Calculated properties

According to HSE06, Cl6Sn2Sr (P212121) has a calculated band-gap energy of 4.14 eV.